Relaxed structures from a DFT study of Zn at the Σ7 (321)[-111] symmetric tilt grain boundary in fcc Ir

They can include metastable forms and reference structures, such as a clean host or a free molecule. Learned potentials proposed many of the starting structures, and made any amorphous part.

A periodic cell (Ir143Zn), relaxed in r2SCAN with the first 24 atoms held:
144
Lattice="8.8796 -4.1531 0 2.2199 8.3061 0 0 0 25.2326" pbc="T T T"
Ir 6.044 -2.515 0.535
Ir 3.824 1.638 0.535
Ir 1.605 5.791 0.535
Ir 3.997 -0.877 0.887
Ir 1.778 3.276 0.887
Ir 8.437 3.276 0.887
Ir 1.645 0.376 1.403
Ir 8.305 0.376 1.403
Ir 6.084 4.529 1.403
Ir 8.294 -2.226 1.959
Ir 6.074 1.927 1.959
Ir 3.854 6.08 1.959
Ir 4.964 -2.226 23.273
Ir 2.744 1.927 23.273
Ir 9.404 1.927 23.273
Ir 4.974 0.376 23.83
Ir 2.755 4.529 23.83
Ir 9.414 4.529 23.83
Ir 7.328 -0.877 24.346
Ir 5.107 3.276 24.346
Ir 2.888 7.429 24.346
Ir 0.495 1.638 24.697
Ir 7.154 1.638 24.697
Ir 4.934 5.791 24.697
Ir 6.107 -0.74 2.471
Ir 3.89 3.412 2.473
Ir 10.548 3.414 2.472
Ir 3.877 0.731 2.977
Ir 1.656 4.887 2.975
Ir 8.315 4.884 2.976
Ir 1.657 2.224 3.479
Ir 8.316 2.218 3.476
Ir 6.096 6.37 3.475
Ir 1.67 -0.442 4.002
Ir 8.328 -0.444 3.995
Ir 6.107 3.711 3.997
Ir 8.325 -3.116 4.502
Ir 6.104 1.033 4.503
Ir 3.883 5.193 4.508
Ir 6.115 -1.641 5.048
Ir 3.902 2.516 5.048
Ir 10.55 2.515 5.046
Ir 1.67 3.987 5.548
Ir 3.892 -0.164 5.554
Ir 8.332 3.993 5.551
Ir 1.66 1.328 6.035
Ir 8.321 1.33 6.033
Ir 6.1 5.478 6.039
Ir 8.339 -1.328 6.586
Ir 6.105 2.815 6.578
Ir 3.891 6.982 6.595
Ir 6.111 0.158 7.067
Ir 3.884 4.315 7.067
Ir 10.546 4.314 7.061
Ir 6.114 -2.525 7.582
Ir 3.882 1.638 7.576
Ir 1.664 5.782 7.571
Ir 3.892 -1.042 8.119
Ir 1.672 3.113 8.112
Ir 8.315 3.107 8.122
Ir 1.674 0.443 8.619
Ir 8.333 0.463 8.623
Ir 6.113 4.591 8.617
Ir 6.118 1.935 9.143
Ir 3.902 6.087 9.143
Ir 8.339 -2.213 9.151
Ir 6.122 -0.731 9.647
Ir 3.897 3.421 9.636
Zn 10.561 3.422 9.574
Ir 3.893 0.742 10.142
Ir 8.316 4.905 10.133
Ir 1.661 4.908 10.15
Ir 1.698 2.221 10.66
Ir 8.345 2.217 10.674
Ir 6.142 6.381 10.667
Ir 1.721 -0.352 11.234
Ir 8.352 -0.382 11.213
Ir 6.138 3.779 11.209
Ir 8.243 -3.301 11.707
Ir 5.995 0.864 11.745
Ir 3.783 5.037 11.711
Ir 10.643 2.519 12.044
Ir 6.185 -1.649 12.083
Ir 3.956 2.521 12.077
Ir 9.492 -1.633 13.145
Ir 7.276 2.518 13.151
Ir 5.058 6.666 13.158
Ir 2.669 0.888 13.513
Ir 9.331 0.901 13.508
Ir 7.105 5.033 13.503
Ir 5.016 -0.381 14.016
Ir 2.788 3.772 14.014
Ir 9.459 3.768 13.999
Ir 7.239 -1.928 14.574
Ir 5.021 2.225 14.569
Ir 2.793 6.383 14.564
Ir 0.549 0.744 15.081
Ir 7.211 0.741 15.086
Ir 4.987 4.892 15.086
Ir 2.781 -0.734 15.591
Ir 9.438 -0.733 15.587
Ir 7.219 3.42 15.591
Ir 5.002 -2.219 16.088
Ir 2.78 1.936 16.089
Ir 9.44 1.936 16.089
Ir 4.991 0.443 16.612
Ir 2.77 4.597 16.61
Ir 9.43 4.596 16.608
Ir 7.215 -1.038 17.121
Ir 4.995 3.115 17.117
Ir 2.775 7.267 17.117
Ir 0.548 1.637 17.654
Ir 7.207 1.637 17.658
Ir 4.987 5.79 17.657
Ir 2.768 0.159 18.165
Ir 9.428 0.16 18.164
Ir 7.209 4.311 18.165
Ir 5.001 -1.329 18.649
Ir 2.782 2.825 18.648
Ir 9.442 2.825 18.649
Ir 7.205 -2.826 19.194
Ir 4.985 1.326 19.195
Ir 2.765 5.481 19.195
Ir 0.557 -0.159 19.68
Ir 7.217 -0.16 19.682
Ir 4.997 3.993 19.68
Ir 9.44 -1.638 20.186
Ir 7.219 2.515 20.188
Ir 4.999 6.668 20.188
Ir 2.771 1.038 20.726
Ir 9.431 1.037 20.726
Ir 7.212 5.19 20.726
Ir 4.996 -0.444 21.234
Ir 2.777 3.709 21.233
Ir 9.437 3.709 21.234
Ir 7.205 -1.936 21.758
Ir 4.985 2.217 21.759
Ir 2.765 6.371 21.759
Ir 0.546 0.733 22.256
Ir 7.206 0.732 22.256
Ir 4.987 4.886 22.256
Ir 2.778 -0.742 22.758
Ir 9.437 -0.742 22.759
Ir 7.217 3.411 22.759

A slab (Ir143Zn), relaxed in r2SCAN with the first 24 atoms held:
144
Lattice="8.8796 -4.1531 0 2.2199 8.3061 0 0 0 37.08" pbc="T T F"
Ir 4.966 -2.221 16.586
Ir 2.746 1.932 16.586
Ir 9.406 1.932 16.586
Ir 4.966 0.387 17.135
Ir 2.747 4.539 17.135
Ir 9.406 4.539 17.135
Ir 7.329 -0.869 17.655
Ir 5.109 3.284 17.655
Ir 2.889 7.437 17.655
Ir 0.492 1.646 18.005
Ir 7.152 1.646 18.005
Ir 4.932 5.799 18.005
Ir 6.042 -2.507 19.076
Ir 3.822 1.646 19.076
Ir 1.602 5.799 19.076
Ir 3.999 -0.869 19.426
Ir 1.779 3.284 19.426
Ir 8.438 3.284 19.426
Ir 1.636 0.387 19.946
Ir 8.297 0.386 19.946
Ir 6.076 4.539 19.946
Ir 8.296 -2.221 20.495
Ir 6.076 1.932 20.495
Ir 3.856 6.085 20.495
Ir 9.525 -1.605 6.496
Ir 7.305 2.548 6.496
Ir 5.085 6.701 6.496
Ir 2.788 1.036 6.933
Ir 9.448 1.036 6.933
Ir 7.228 5.189 6.933
Ir 4.989 -0.463 7.405
Ir 2.769 3.69 7.405
Ir 9.428 3.69 7.404
Ir 7.228 -1.943 7.844
Ir 5.008 2.21 7.844
Ir 2.788 6.363 7.844
Ir 0.526 0.702 8.301
Ir 7.186 0.702 8.302
Ir 4.966 4.855 8.301
Ir 2.757 -0.736 8.905
Ir 9.416 -0.736 8.905
Ir 7.196 3.417 8.905
Ir 5.002 -2.207 9.434
Ir 2.782 1.946 9.434
Ir 9.442 1.946 9.434
Ir 5.008 0.461 9.933
Ir 2.789 4.614 9.933
Ir 9.448 4.614 9.933
Ir 7.226 -1.016 10.425
Ir 5.005 3.137 10.425
Ir 2.786 7.29 10.425
Ir 0.545 1.647 10.956
Ir 7.205 1.647 10.956
Ir 4.985 5.8 10.956
Ir 2.766 0.162 11.446
Ir 9.426 0.162 11.446
Ir 7.206 4.315 11.446
Ir 4.995 -1.328 11.952
Ir 2.775 2.825 11.952
Ir 9.435 2.825 11.952
Ir 7.204 -2.829 12.494
Ir 4.984 1.325 12.493
Ir 2.764 5.478 12.493
Ir 0.559 -0.158 12.984
Ir 7.219 -0.159 12.984
Ir 4.999 3.995 12.984
Ir 9.439 -1.636 13.5
Ir 7.219 2.517 13.499
Ir 5 6.67 13.499
Ir 2.777 1.043 14.032
Ir 9.436 1.043 14.032
Ir 7.216 5.196 14.031
Ir 4.998 -0.442 14.543
Ir 2.778 3.711 14.543
Ir 9.438 3.711 14.543
Ir 7.205 -1.934 15.061
Ir 4.985 2.219 15.062
Ir 2.765 6.372 15.062
Ir 0.547 0.732 15.56
Ir 7.207 0.732 15.559
Ir 4.987 4.885 15.56
Ir 2.777 -0.742 16.059
Ir 9.436 -0.742 16.059
Ir 7.217 3.411 16.059
Ir 6.106 -0.743 21.024
Ir 3.886 3.411 21.021
Ir 10.547 3.411 21.021
Ir 3.876 0.733 21.522
Ir 1.658 4.886 21.522
Ir 8.318 4.886 21.521
Ir 1.654 2.218 22.02
Ir 8.314 2.219 22.018
Ir 6.094 6.373 22.02
Ir 1.67 -0.44 22.54
Ir 8.328 -0.442 22.537
Ir 6.108 3.713 22.536
Ir 6.107 1.043 23.048
Ir 8.324 -3.115 23.062
Ir 3.885 5.197 23.051
Ir 6.107 -1.635 23.581
Ir 3.888 2.518 23.579
Ir 10.546 2.515 23.581
Ir 3.887 -0.158 24.098
Ir 1.669 3.997 24.095
Ir 8.322 3.993 24.093
Ir 1.659 1.332 24.598
Ir 8.318 1.326 24.589
Ir 6.092 5.478 24.589
Ir 8.324 -1.325 25.132
Ir 6.102 2.828 25.123
Ir 3.885 6.981 25.13
Ir 6.097 0.159 25.627
Ir 3.874 4.318 25.637
Ir 10.534 4.321 25.613
Ir 6.096 -2.512 26.125
Ir 3.886 1.65 26.125
Ir 1.658 5.804 26.131
Ir 3.895 -1.021 26.658
Ir 1.674 3.126 26.656
Ir 8.333 3.137 26.66
Ir 8.343 0.471 27.142
Ir 1.673 0.459 27.154
Ir 6.121 4.613 27.154
Ir 8.335 -2.218 27.65
Ir 6.098 1.936 27.638
Ir 3.877 6.109 27.664
Ir 6.096 -0.736 28.164
Ir 3.859 3.418 28.175
Ir 10.524 3.423 28.177
Ir 3.863 0.709 28.759
Ir 1.654 4.878 28.753
Ir 8.308 4.854 28.771
Ir 8.322 2.197 29.21
Ir 1.682 2.2 29.257
Ir 6.12 6.374 29.258
Ir 1.671 -0.473 29.678
Ir 8.334 -0.442 29.665
Ir 6.11 3.682 29.678
Ir 8.346 -3.065 30.134
Ir 6.109 1.03 30.146
Ir 3.957 5.167 30.124
Ir 6.203 -1.591 30.578
Ir 3.977 2.543 30.586
Zn 10.644 2.527 30.637

A slab (Ir143Zn), relaxed in r2SCAN with the first 24 atoms held:
144
Lattice="8.8796 -4.1531 0 2.2199 8.3061 0 0 0 37.08" pbc="T T F"
Ir 4.966 -2.221 16.586
Ir 2.746 1.932 16.586
Ir 9.406 1.932 16.586
Ir 4.966 0.387 17.135
Ir 2.747 4.539 17.135
Ir 9.406 4.539 17.135
Ir 7.329 -0.869 17.655
Ir 5.109 3.284 17.655
Ir 2.889 7.437 17.655
Ir 0.492 1.646 18.005
Ir 7.152 1.646 18.005
Ir 4.932 5.799 18.005
Ir 6.042 -2.507 19.076
Ir 3.822 1.646 19.076
Ir 1.602 5.799 19.076
Ir 3.999 -0.869 19.426
Ir 1.779 3.284 19.426
Ir 8.438 3.284 19.426
Ir 1.636 0.387 19.946
Ir 8.297 0.386 19.946
Ir 6.076 4.539 19.946
Ir 8.296 -2.221 20.495
Ir 6.076 1.932 20.495
Ir 3.856 6.085 20.495
Ir 9.526 -1.605 6.496
Ir 7.306 2.548 6.496
Ir 5.086 6.701 6.496
Ir 2.789 1.036 6.933
Ir 9.449 1.036 6.933
Ir 7.229 5.189 6.933
Ir 4.99 -0.463 7.405
Ir 2.77 3.69 7.405
Ir 9.429 3.69 7.405
Ir 7.229 -1.944 7.844
Ir 5.009 2.209 7.844
Ir 2.79 6.362 7.844
Ir 0.527 0.702 8.302
Ir 7.187 0.702 8.301
Ir 4.967 4.855 8.302
Ir 2.758 -0.736 8.905
Ir 9.417 -0.736 8.905
Ir 7.197 3.417 8.905
Ir 5.003 -2.207 9.434
Ir 2.784 1.946 9.434
Ir 9.443 1.946 9.434
Ir 5.009 0.461 9.933
Ir 2.789 4.614 9.933
Ir 9.449 4.614 9.933
Ir 7.226 -1.017 10.425
Ir 5.006 3.136 10.425
Ir 2.787 7.29 10.425
Ir 0.546 1.647 10.956
Ir 7.206 1.647 10.956
Ir 4.986 5.8 10.956
Ir 2.767 0.162 11.446
Ir 9.426 0.162 11.446
Ir 7.206 4.315 11.446
Ir 4.996 -1.328 11.952
Ir 2.776 2.825 11.952
Ir 9.436 2.825 11.952
Ir 7.205 -2.829 12.493
Ir 4.985 1.324 12.494
Ir 2.765 5.478 12.494
Ir 0.56 -0.159 12.984
Ir 7.22 -0.159 12.985
Ir 5 3.995 12.984
Ir 9.44 -1.636 13.5
Ir 7.22 2.517 13.499
Ir 5 6.67 13.499
Ir 2.777 1.043 14.032
Ir 9.437 1.043 14.032
Ir 7.217 5.196 14.031
Ir 4.998 -0.442 14.543
Ir 2.779 3.711 14.542
Ir 9.438 3.711 14.542
Ir 7.205 -1.934 15.062
Ir 4.985 2.219 15.062
Ir 2.765 6.372 15.062
Ir 0.548 0.732 15.559
Ir 7.207 0.732 15.56
Ir 4.987 4.885 15.559
Ir 2.777 -0.742 16.059
Ir 9.437 -0.742 16.059
Ir 7.217 3.411 16.059
Ir 6.107 -0.742 21.021
Ir 3.885 3.413 21.023
Ir 10.546 3.411 21.024
Ir 3.877 0.734 21.521
Ir 1.657 4.888 21.523
Ir 8.315 4.886 21.52
Ir 1.654 2.222 22.02
Ir 8.315 2.216 22.027
Ir 6.095 6.374 22.016
Ir 1.668 -0.441 22.538
Ir 8.328 -0.439 22.54
Ir 6.105 3.711 22.539
Ir 8.326 -3.107 23.046
Ir 6.101 1.043 23.045
Ir 3.884 5.198 23.05
Ir 6.111 -1.635 23.582
Ir 3.887 2.516 23.581
Ir 10.551 2.528 23.591
Ir 3.889 -0.159 24.093
Ir 1.669 3.999 24.101
Ir 8.327 3.999 24.094
Ir 1.654 1.327 24.587
Ir 8.315 1.332 24.583
Ir 6.095 5.476 24.583
Ir 8.329 -1.324 25.132
Ir 6.106 2.824 25.125
Ir 3.896 6.978 25.131
Ir 6.1 0.167 25.627
Ir 3.879 4.311 25.634
Ir 10.537 4.305 25.627
Ir 6.104 -2.5 26.121
Ir 3.878 1.642 26.126
Ir 1.658 5.8 26.132
Ir 3.881 -1.027 26.648
Ir 1.667 3.142 26.668
Ir 8.337 3.132 26.651
Ir 1.675 0.462 27.148
Ir 6.125 4.611 27.147
Ir 8.327 0.438 27.174
Ir 8.334 -2.192 27.645
Ir 6.136 1.938 27.653
Ir 3.892 6.102 27.655
Ir 6.076 -0.748 28.143
Ir 3.878 3.416 28.172
Ir 10.517 3.435 28.174
Ir 3.852 0.692 28.784
Ir 1.65 4.859 28.756
Ir 8.305 4.886 28.792
Ir 1.697 2.209 29.21
Ir 8.334 2.206 29.231
Ir 6.118 6.364 29.231
Ir 1.651 -0.439 29.672
Ir 6.122 3.706 29.666
Zn 8.574 -0.351 30.067
Ir 8.309 -3.094 30.152
Ir 6.109 0.998 30.169
Ir 3.892 5.172 30.162
Ir 6.323 -1.486 30.541
Ir 4.038 2.542 30.573
Ir 10.658 2.544 30.564

A slab (Ir143Zn), relaxed in r2SCAN with the first 24 atoms held:
144
Lattice="8.8796 -4.1531 0 2.2199 8.3061 0 0 0 37.08" pbc="T T F"
Ir 4.966 -2.221 16.586
Ir 2.746 1.932 16.586
Ir 9.406 1.932 16.586
Ir 4.966 0.387 17.135
Ir 2.747 4.539 17.135
Ir 9.406 4.539 17.135
Ir 7.329 -0.869 17.655
Ir 5.109 3.284 17.655
Ir 2.889 7.437 17.655
Ir 0.492 1.646 18.005
Ir 7.152 1.646 18.005
Ir 4.932 5.799 18.005
Ir 6.042 -2.507 19.076
Ir 3.822 1.646 19.076
Ir 1.602 5.799 19.076
Ir 3.999 -0.869 19.426
Ir 1.779 3.284 19.426
Ir 8.438 3.284 19.426
Ir 1.636 0.387 19.946
Ir 8.297 0.386 19.946
Ir 6.076 4.539 19.946
Ir 8.296 -2.221 20.495
Ir 6.076 1.932 20.495
Ir 3.856 6.085 20.495
Ir 9.525 -1.605 6.496
Ir 7.305 2.548 6.496
Ir 5.085 6.701 6.496
Ir 2.788 1.036 6.933
Ir 9.448 1.036 6.933
Ir 7.228 5.189 6.933
Ir 4.989 -0.463 7.405
Ir 2.769 3.69 7.405
Ir 9.429 3.69 7.405
Ir 7.229 -1.944 7.844
Ir 5.009 2.21 7.844
Ir 2.789 6.363 7.844
Ir 0.527 0.702 8.302
Ir 7.186 0.702 8.302
Ir 4.966 4.855 8.301
Ir 2.757 -0.736 8.906
Ir 9.417 -0.736 8.905
Ir 7.197 3.417 8.906
Ir 5.003 -2.207 9.434
Ir 2.783 1.946 9.434
Ir 9.443 1.946 9.434
Ir 5.009 0.461 9.933
Ir 2.789 4.614 9.933
Ir 9.449 4.614 9.933
Ir 7.226 -1.016 10.425
Ir 5.006 3.137 10.425
Ir 2.786 7.29 10.425
Ir 0.546 1.647 10.956
Ir 7.206 1.647 10.956
Ir 4.986 5.8 10.956
Ir 2.766 0.162 11.446
Ir 9.426 0.162 11.446
Ir 7.206 4.315 11.446
Ir 4.996 -1.328 11.952
Ir 2.776 2.825 11.952
Ir 9.436 2.825 11.952
Ir 7.205 -2.829 12.493
Ir 4.984 1.324 12.494
Ir 2.764 5.478 12.494
Ir 0.56 -0.159 12.985
Ir 7.219 -0.158 12.984
Ir 4.999 3.995 12.984
Ir 9.44 -1.636 13.5
Ir 7.22 2.517 13.5
Ir 5 6.67 13.5
Ir 2.777 1.043 14.031
Ir 9.436 1.043 14.032
Ir 7.217 5.196 14.031
Ir 4.998 -0.442 14.543
Ir 2.778 3.711 14.543
Ir 9.438 3.711 14.543
Ir 7.205 -1.934 15.062
Ir 4.985 2.22 15.062
Ir 2.765 6.372 15.062
Ir 0.547 0.732 15.559
Ir 7.207 0.732 15.559
Ir 4.987 4.885 15.559
Ir 2.777 -0.742 16.059
Ir 9.437 -0.742 16.06
Ir 7.217 3.411 16.059
Ir 6.107 -0.74 21.021
Ir 3.887 3.411 21.02
Ir 10.547 3.413 21.02
Ir 3.874 0.734 21.521
Ir 1.656 4.885 21.521
Ir 8.316 4.886 21.52
Ir 1.654 2.221 22.02
Ir 8.315 2.221 22.019
Ir 6.095 6.375 22.02
Ir 1.665 -0.445 22.546
Ir 8.328 -0.44 22.537
Ir 6.106 3.713 22.538
Ir 8.322 -3.109 23.048
Ir 6.104 1.043 23.047
Ir 3.885 5.197 23.049
Ir 6.108 -1.633 23.581
Ir 3.891 2.521 23.581
Ir 10.545 2.516 23.579
Ir 3.891 -0.149 24.105
Ir 1.672 3.997 24.099
Ir 8.328 3.996 24.097
Ir 1.652 1.329 24.583
Ir 8.312 1.327 24.583
Ir 6.093 5.48 24.586
Ir 8.327 -1.329 25.123
Ir 6.102 2.828 25.127
Ir 3.887 6.983 25.116
Ir 6.108 0.165 25.637
Ir 3.879 4.315 25.638
Ir 10.537 4.312 25.634
Ir 6.095 -2.509 26.121
Ir 3.874 1.642 26.126
Ir 1.659 5.802 26.125
Ir 3.894 -1.019 26.657
Ir 1.681 3.149 26.658
Ir 8.334 3.136 26.653
Ir 1.682 0.46 27.135
Ir 8.326 0.46 27.144
Ir 6.109 4.615 27.163
Ir 8.339 -2.204 27.636
Ir 6.105 1.948 27.645
Ir 3.898 6.087 27.672
Ir 6.095 -0.738 28.167
Ir 3.86 3.444 28.197
Ir 10.533 3.406 28.185
Ir 1.626 4.876 28.743
Ir 3.852 0.686 28.776
Ir 8.294 4.856 28.785
Ir 1.692 2.217 29.224
Ir 8.325 2.214 29.233
Ir 6.137 6.357 29.203
Ir 8.322 -0.466 29.678
Ir 1.627 -0.416 29.664
Ir 6.104 3.683 29.67
Ir 8.334 -3.101 30.139
Ir 6.131 1.02 30.145
Zn 3.929 5.248 30.316
Ir 6.192 -1.603 30.588
Ir 4.007 2.49 30.577
Ir 10.623 2.567 30.594
